First-principles data

With LAK on r2SCAN geometries, we obtain for an H atom (of a hydroxyl; nearest O at 0.992 and 1.65 Å; its O has In at 2.17 Å (which has 5 O), In at 2.30 Å (6 O), In at 2.52 Å (6 O)) at interstitial H (charge -1; as a hydroxyl; nearest metals In at 2.6 Å, Ga at 2.7 Å, In at 2.8 Å, In at 2.9 Å and In at 2.9 Å) in amorphous In-Ga-Zn-O (In:Ga:Zn = 2:2:1) (remark: such values missed their lab check, which had only other elements; a learned potential made the glass; the structure isn't a minimum in HSE06; metals trap two of the electrons, and in HSE06 such forms are almost never as stable as charge +1; includes a lasting rearrangement of the glass) a quadrupole coupling C_Q of ²H of 0.205 MHz and a field-gradient asymmetry η of 0.04.
Calculations on an adlayer of CHC on Si-terminated Mo5Si3(110) (1.01 nm² cell) with r2SCAN+rVV10//rev-vdW-DF2 (remark: not checked against measurements; the surface itself rearranges) yield a mean formation energy per adsorbate (7.0 per nm², against CH4(g) and H2(g)) of 3.71 eV, a mean formation energy per adsorbate (8.0 per nm², against CH4(g) and H2(g)) of 3.79 eV, a mean formation energy per adsorbate (9.0 per nm², against CH4(g) and H2(g)) of 3.93 eV, a mean formation energy per adsorbate (9.9 per nm², against CH4(g) and H2(g)) of 4.04 eV and a mean formation energy per adsorbate (11.9 per nm², against CH4(g) and H2(g)) of 4.25 eV.